crystal, system, theory, remark, change in specific resistance relative to the clean grain boundary [fΩ m²], AR [fΩ m²], mean probability of electron backscattering at the interface [%], G/A (Landauer) [×10¹⁵ S/m²]
Zn at the (21-31) twin boundary in hcp Ru, "substituting for Ru, 1.07 solute atoms per nm²", r²SCAN + Landauer transport, this method missed its lab check on pure metals' clean boundaries; may not be converged, 0.049, 0.816, 55.3, 0.6779
P-containing symmetric tilt CSL boundary Σ13 (320)[001] in fcc-Cu, "substitutional (Cu replaced), solute loading 1.45 atoms per nm²", PBEsol + Landauer transport, the same calculation in r2SCAN missed its lab check on pure metals' clean boundaries; may not be converged, 0.159, 0.274, 24.2, 0.8837
Al at the symmetric Σ3 (111)[1-10] tilt GB in body-centered cubic W, "substitutional (W replaced), solute loading 1.44 atoms per nm²", LAK + Landauer transport, the same calculation in r2SCAN missed its lab check on pure metals' clean boundaries; the functionals differ widely on the added resistance; may not be converged, 0.28, 1.95, 59.0, 0.3022
O at the Σ7 (321)[-111] symmetric tilt grain boundary in fcc Ir, "substituting for Ir, 1.21 solute atoms per nm²", PBEsol + SOC + Landauer transport, the same calculation in r2SCAN missed its lab check on pure metals' clean boundaries; may not be converged, 0.041, 0.784, 60.0, 0.7651
Co_Al substitutional defect at the Σ3 (112)/[1-10] symmetric tilt GB in L1₂ Al3Sc, boundary loaded with 1.22 solute atoms per nm², r²SCAN + Landauer transport, this method missed its lab check on pure metals' clean boundaries; what a magnetic solute adds depends strongly on the functional; the functionals differ on the solute's moment; may not be converged, 0.28, 2.05, 53.6, 0.2610